Compound  Space group  Method  Hole eff. mass (directional harmonic avg.) [m_e]  Highest phonon frequency at q = 0 for the cell used in the calculation [cm^-1]  Enthalpy of mixing ΔH_mix from the C2 end members Li₂Ga₂S₃Se and Li₂Al₂S₃Se [meV/atom]
ordered LiAl₀.₅Ga₀.₅S₁.₅Se₀.₅  P1  r2SCAN+D3(BJ)-ATM  0.684  439.2  0.820